Computed values

We ran r²SCAN, against HSE06's band edges on an O monovacancy (v_O) in O₇Tl₄V₂ (P3̄m1, No. 164) and found that its depth of the V_O donor level below the conduction band edge is 1.06 eV, its depth of the deepest CTL from the closest band edge is 1.06 eV and its E_A − E_V is 2.63 eV.

When an O monovacancy (V_O) in DyLiO₂ (Pnma, No. 62) is calculated with r²SCAN, against HSE06's band edges (remark: 4f levels left out), the depth of the V_O donor level below the conduction band edge is 2.05 eV and the depth of the deepest CTL from the closest band edge is 3.02 eV.

When an O monovacancy (V_O) in KO₂Sm (R3̄m, No. 166) is calculated with r²SCAN, against HSE06's band edges (remark: 4f levels left out), the depth of the V_O donor level below the conduction band edge is 1.04 eV and the depth of the deepest CTL from the closest band edge is 2.61 eV.